DFT results

At the r²SCAN level, Sc on Al's site next to Sc on Al's site in wurtzite AlN (space group P63mc) (charge 0, atom: N with 4 Al at 1.91 to 1.94 Å and 1 Sc at 2.88 Å, 2.9 Å from the defect) shows a N Bader charge q (ground state) of -2.40 e and a Δq<sub>Bader</sub>(N) relative to the pristine bulk of 0.00 e.
At the ωB97M-V/SMD//B3LYP-D4 level, the aqueous oxidation of the Ge-Ge bond of Ge(OH)2F-GeH3 (a cluster model of germanium) by peracetic acid (3 further explicit waters, etchant at 1 mol/L, multistep oxidation) (remark: this method missed its lab check) shows a ΔG<sub>RC</sub> relative to isolated reactants (T = 25 °C) of 18.0 kJ mol⁻¹, a Gibbs free energy of the first transition state (Ge-O bond formation and 2 H transfers) relative to the separated reactants at 25 °C of 59.9 kJ mol⁻¹, a ΔG of the first intermediate (adduct) vs. separated reactants at 25 °C of 32.2 kJ mol⁻¹, a G<sub>rel</sub>(TS2) at 25 °C (Ge–O bond making, isolated reactants = 0) of 56.2 kJ mol⁻¹, a Gibbs energy ΔG of the 2nd intermediate (addition complex) relative to the infinitely separated reactants at 25 °C of 46.1 kJ mol⁻¹ and a Gibbs free energy of the product complex relative to the separated reactants at 25 °C of -347.4 kJ mol⁻¹.
At the PW6B95-D3(BJ)//ωB97X-D3(BJ) level, the gas-phase oxidative addition Ru(acac)2(CO) + HI → RuH(acac)2I(CO) (acac: acetylacetonate) (remark: the same calculation in ωB97M-V missed its lab check on activation energies) shows a TS enthalpy at 298 K relative to separated reactants (singlet pathway, step 1 of 2) of -24.2 kJ mol⁻¹.
At the LAK on r2SCAN geometries level, an O atom (bonded to 1 Ga and 2 Zn; 2.71 Å from the defect) at an O vacancy holding two H (charge 0; as two H on metals; the missing O was bonded to 2 Ga and 1 Zn; nearest metals Ga at 1.8 Å, Ga at 1.9 Å, Zn at 2.5 Å, Ga at 2.6 Å and Zn at 3.2 Å) in amorphous indium gallium zinc oxide with an atomic ratio of In:Ga:Zn = 1:3:6 (remark: such values missed their lab check; a learned potential made the glass) shows a C_Q(¹⁷O) of 3.44 MHz.